Simulation summary

* GeRu$_2$Zr (space group Fm$\bar{3}$m, #225), temperature: 300, grain: 20: r2SCAN+rVV10 lattice thermal conductivity along c at 300 K by the Boltzmann equation in r2SCAN 20.05 W/(m K)
* Co4Al2O9 (space group P-3c1), temperature: 300: r2SCAN meta-GGA lattice thermal conductivity along c at 300 K by the Boltzmann equation in r2SCAN 40.16 W/(m K)
* B20 osmium monosilicide, temperature: 300: r2SCAN meta-GGA lattice thermal conductivity along c at 300 K by the Boltzmann equation in r2SCAN 17.08 W/(m K)
* Au$_2$CuNbTe$_4$ (space group P$\bar{4}$2m, #111), temperature: 300: r2SCAN meta-GGA lattice thermal conductivity along c at 300 K by the Boltzmann equation in r2SCAN 2.59 W/(m K)
* Cs$_2$Si$_2$Te$_5$ (space group P2$_1$3, #198), temperature: 300: r2SCAN+rVV10 lattice thermal conductivity along c at 300 K by the Boltzmann equation in r2SCAN 0.20 W/(m K)
* AuAlGeTe4 (space group I-4), temperature: 300: r2SCAN+rVV10 lattice thermal conductivity along c at 300 K by the Boltzmann equation in r2SCAN 1.25 W/(m K)
* zinc germanium dinitride (ZnGeN$_2$) (space group I$\bar{4}$2d, #122), temperature: 300, grain: 20: r2SCAN meta-GGA lattice thermal conductivity along c at 300 K by the Boltzmann equation in r2SCAN 69.22 W/(m K)
* Cs$_3$STe$_3$V (space group Pnma, #62), temperature: 300: r2SCAN+rVV10 lattice thermal conductivity along c at 300 K by the Boltzmann equation in r2SCAN 0.21 W/(m K)